Crystal & Space group & Method & Formation energy from the elements [eV atom⁻¹] \\
\hline
LiCuPdF6 & Pc & r2SCAN+U & -2.00 \\
Ca$_2$Fe$_2$Ni$_{15}$ & R-3m, no. 166 & r²SCAN & -0.07 \\
Ti3TcRh2 & P4/mmm & r²SCAN & -0.81 \\
C$_{12}$H$_{16}$Br$_2$CuN$_2$O$_3$ & P-1, no. 2 & r2SCAN+rVV10 & -0.28 \\
F$_6$Na$_2$Te & P-31m, no. 162 & r²SCAN & -2.55 \\
Mg$_{14}$SnZn & Amm2, no. 38 & r²SCAN & -0.01 \\
Ba2PdZn4Ga3 & P-4m2 & r²SCAN & -0.41 \\
IrZn$_6$ & Cmmm, no. 65 & r²SCAN & -0.19 \\
IrLaNSi & P4/nmm, no. 129 & r²SCAN & -1.41 \\
CSScZr & P-6m2, no. 187 & r²SCAN & -1.53 \\
GaPd$_3$Y$_3$ & C2/m, no. 12 & r²SCAN & -0.89 \\
CaF$_6$Pd$_2$ & C2/c, no. 15 & r²SCAN & -2.25 \\
Ag$_4$Al$_7$ & P1, no. 1 & r²SCAN & 0.02 \\
Ag$_2$AuMg$_2$Sc$_2$Zn & P-4m2, no. 115 & r²SCAN & -0.42 \\
BaNiReO6 & C2 & r2SCAN+U & -1.98 \\
Al$_5$RhRu$_4$ & P4/mmm, no. 123 & r²SCAN & -0.82 \\
Ag$_2$Cl$_6$PbSn & R3, no. 146 & r2SCAN+rVV10 & -1.03 \\
Co$_2$Sc$_{13}$ & P-1, no. 2 & r²SCAN & -0.01 \\
CaPRbS$_4$ & P2$_1$/m, no. 11 & r2SCAN+rVV10 & -1.35 \\
FeNi$_3$O$_{16}$P$_4$ & Pm, no. 6 & r2SCAN+U & -1.88 \\
Sc5RhPd4 & P4/mmm & r²SCAN & -0.94 \\
MgFeV(P2O7)2 & P1 & r2SCAN+U & -2.49 \\
Co6Ni8Pt & R-3 & r²SCAN & 0.00 \\
AcCsSSe & R3m, no. 160 & r2SCAN+rVV10 & -2.12 \\